{"formula": "H-saturated Ge(100)-(2×1) dimer surface, one H per dimer atom", "case": "reaction Ge-H* + WF6 → Ge-F* + WHF5 (ligand's swap with surface hydrogen), lateral cell area of 1.28 nm²", "xc": "HSE06-D3(BJ)//r2SCAN+rVV10", "remark": "not checked against measurements; a higher saddle may lie on the way", "activation energy from the adsorbed state [eV]": 0.99, "ΔE‡ measured from the infinitely separated reactants [eV]": 0.58, "ΔE‡_rev (adsorbed products) [eV]": 0.28, "overall kinetic barrier for reaction and desorption (largest cumulative climb between any state and a later one) [eV]": 1.56}
{"formula": "amorphous SiO2 with 4.1 OH per nm²", "case": "reaction O-H* + SiH3(NsBu2) → O-SiH3* + HNsBu2 (first ligand exchange; NsBu2 = di-sec-butylamido), 1.45 nm² cell", "xc": "rev-vdW-DF2//r2SCAN+rVV10", "remark": "r2SCAN+rVV10 missed its lab check on barriers; one patch of a glass that a learned potential made", "activation barrier from an intermediate [eV]": 0.14, "energy of the activated complex with the isolated reactants taken as zero [eV]": -1.00, "ΔE‡_rev, largest minimum-to-saddle increase [eV]": 0.29, "overall kinetic barrier (largest E_later − E_earlier over all pairs of states, counting desorption) [eV]": 0.63}
{"formula": "β-Si₃N₄(0001) surface with 6.0 NH₂/nm² and 6.0 NH/nm²", "case": "reaction Al-N-H* + TaCl5 → Al-N-TaCl4* + HCl (next cycle's ligand exchange; following N-H* + AlMe3 → N-AlMe2* + CH4 and then N-AlMe2* + NH3 → N-AlMe(NH2)* + CH4 and then N-AlMe(NH2)* + NH3 → N-Al(NH2)2* + CH4; the grafted Al is bonded to one N and two NH2 of the surface), lateral cell size 1.50 nm²", "xc": "RPBE//r2SCAN+rVV10", "remark": "r2SCAN+rVV10 missed its lab check on barriers; a higher saddle may lie on the way; other bonds change too", "Ea (largest rise from a local minimum to a saddle point) [eV]": 1.31, "overall kinetic barrier (largest E_later − E_earlier over all pairs of states, counting desorption) [eV]": 1.31}